DFT results

1. tetragonal NbBAsO [P4/nmm]: SCAN density of states within about 0.2 eV of the Fermi energy 0.444 states/eV per atom
2. orthorhombic InGa<sub>3</sub>PBi<sub>3</sub> [Pmm2]: TM density of states within about 0.2 eV of the Fermi energy 0.118 states/eV per atom
3. orthorhombic MnFe<sub>3</sub>Co<sub>3</sub> [Fmm2]: HSE06 hybrid DFT density of states within about 0.2 eV of the Fermi energy 0.282 states/eV per atom, spin polarisation in the vicinity of the Fermi level -16.02 %, maximum local spin moment 3.791 Bohr magnetons
4. WReSeS<sub>3</sub>, atomically thin sheet, uniaxial Δa/a<sub>0</sub> = +1%, with a the shortest lattice vector: TASK density of states within about 0.2 eV of the Fermi energy 0.515 states/eV per atom
5. Y2TeS [P63/mmc]: DFT-LDA density of states within about 0.2 eV of the Fermi energy 0.259 states/eV per atom, Voigt–Reuss–Hill shear modulus 50.27 GPa, Hill-averaged Young's modulus 127.5 GPa, single-crystal elastic constant C11 134.0 GPa, single-crystal elastic constant C12 60.11 GPa, single-crystal elastic constant C13 71.97 GPa
6. orthorhombic VMoB [Cmcm], in the unit cell of TaMoB: r2SCAN meta-GGA density of states within about 0.2 eV of the Fermi energy 0.434 states/eV per atom
7. Mn4CoPtNi4 [P4/m]: AM05 (remark: not the ground state) density of states within about 0.2 eV of the Fermi energy 1.048 states/eV per atom, spin polarisation in the vicinity of the Fermi level 33.06 %, maximum local spin moment 3.024 Bohr magnetons
8. A15 V<sub>3</sub>Au, +1.5% biaxial strain parallel to (111), zero out-of-plane strain: DFT (PBEsol) density of states within about 0.2 eV of the Fermi energy 1.794 states/eV per atom, ΔE vs. the undeformed cell 8.609 meV per atom, average of the two in-plane principal stresses (tension taken as positive) 6.350 GPa
9. cubic HgSnBi<sub>2</sub> [Fm-3m]: rev-vdW-DF2 (remark: doubtful) density of states within about 0.2 eV of the Fermi energy 0.645 states/eV per atom, mean magnitude of the group velocity on the Fermi surface 8.370 10⁵ m/s
10. rhombohedral MoSe<sub>2</sub> (molybdenum diselenide) [R-3m]: DFT-LDA density of states within about 0.2 eV of the Fermi energy 0.379 states/eV per atom
11. orthorhombic CaIrPb<sub>2</sub> [Cmcm], under biaxial strain of -1% in the (001) plane: vdW-DF-cx density of states within about 0.2 eV of the Fermi energy 0.518 states/eV per atom
12. tetragonal Mg<sub>2</sub>Co<sub>2</sub>Sn [P4/mbm]: PBEsol+SOC density of states within about 0.2 eV of the Fermi energy 0.682 states/eV per atom, maximum local spin moment 0.480 Bohr magnetons, largest magnitude of the atomic orbital moment μ<sub>L</sub> 0.015 Bohr magnetons
13. tetragonal Co<sub>3</sub>Al<sub>2</sub> [P4/mmm], under biaxial strain of +1% in the (001) plane: DFT-LDA density of states within about 0.2 eV of the Fermi energy 0.742 states/eV per atom, spin polarisation in the vicinity of the Fermi level -39.74 %, maximum local spin moment 1.738 Bohr magnetons
14. YSc2InC [P4/mmm]: mBEEF density of states within about 0.2 eV of the Fermi energy 0.139 states/eV per atom
15. orthorhombic AuPd<sub>4</sub>In [Cmmm]: OFR2 density of states within about 0.2 eV of the Fermi energy 0.446 states/eV per atom
16. hexagonal Ir<sub>4</sub>Co<sub>5</sub>Ni [P-6m2]: DFT-LDA density of states within about 0.2 eV of the Fermi energy 1.091 states/eV per atom, spin polarisation in the vicinity of the Fermi level -22.33 %, maximum local spin moment 1.732 Bohr magnetons
17. tetragonal Gd<sub>2</sub>CoAl<sub>4</sub>Si<sub>2</sub> [I4/mmm], [110], [001] shear strain component = +3%: r2SCAN meta-GGA density of states within about 0.2 eV of the Fermi energy 0.305 states/eV per atom, spin polarisation in the vicinity of the Fermi level -18.51 %, maximum local spin moment 6.864 Bohr magnetons
18. ZrW2 [Fd-3m]: optB88-vdW density of states within about 0.2 eV of the Fermi energy 0.464 states/eV per atom
19. rhombohedral Ag<sub>2</sub>MoBr<sub>6</sub> [R-3]: vdW-DF-C09 density of states within about 0.2 eV of the Fermi energy 0.528 states/eV per atom, spin polarisation in the vicinity of the Fermi level 99.58 %, maximum local spin moment 1.813 Bohr magnetons
20. Ru3Ni3Ge2Si2 [Cm], +1% biaxial strain in the (010) plane: DFT-LDA density of states within about 0.2 eV of the Fermi energy 0.728 states/eV per atom
21. orthorhombic Mn<sub>3</sub>Fe<sub>2</sub>Ni<sub>2</sub> [Imm2], 15 GPa: DFT (PBEsol) (remark: doubtful) density of states within about 0.2 eV of the Fermi energy 1.199 states/eV per atom, spin polarisation in the vicinity of the Fermi level 3.02 %, maximum local spin moment 1.539 Bohr magnetons
22. tetragonal ordered LuSe<sub>0.8</sub>S<sub>0.2</sub> [I4/mmm]: DFT-LDA density of states within about 0.2 eV of the Fermi energy 0.404 states/eV per atom
23. trigonal TiRe<sub>2</sub>S<sub>4</sub>Se<sub>2</sub> [P3m1], in the unit cell of NbRe<sub>2</sub>S<sub>4</sub>Se<sub>2</sub>: DFT-LDA density of states within about 0.2 eV of the Fermi energy 0.592 states/eV per atom
24. tetragonal HfAuAg [I4mm]: WC density of states within about 0.2 eV of the Fermi energy 0.510 states/eV per atom, mean magnitude of the group velocity on the Fermi surface 2.454 10⁵ m/s
25. NaFe2BiO6 [R3], no spin: DFT-LDA density of states within about 0.2 eV of the Fermi energy 1.282 states/eV per atom
26. Ru (ruthenium): vdW-DF-cx density of states within about 0.2 eV of the Fermi energy 0.801 states/eV per atom, mean magnitude of the group velocity on the Fermi surface 6.547 10⁵ m/s
27. monoclinic TaWMoS<sub>6</sub> [Cm], under biaxial strain of +2% in the (001) plane: mBEEF density of states within about 0.2 eV of the Fermi energy 0.293 states/eV per atom
28. rhombohedral Ag<sub>3</sub>In<sub>2</sub>Sn<sub>3</sub> [R-3m]: r2SCAN+rVV10 density of states within about 0.2 eV of the Fermi energy 0.319 states/eV per atom
29. hexagonal PtZn<sub>2</sub>Ge [P6<sub>3</sub>/mmc], under biaxial strain of -1.5% in the (0001) plane: DFT (PBEsol) density of states within about 0.2 eV of the Fermi energy 0.187 states/eV per atom, ΔE vs. the undeformed cell 7.979 meV per atom, average of the two in-plane principal stresses (tension taken as positive) -5.452 GPa
30. orthorhombic Zr<sub>2</sub>Ti<sub>4</sub>GeAs<sub>2</sub> [Amm2]: r2SCAN meta-GGA density of states within about 0.2 eV of the Fermi energy 0.435 states/eV per atom
31. Al5Sb4As [R-3m]: r2SCAN meta-GGA density of states within about 0.2 eV of the Fermi energy 0.415 states/eV per atom
32. tetragonal CaScIn<sub>6</sub> [P4/mmm]: WC density of states within about 0.2 eV of the Fermi energy 0.553 states/eV per atom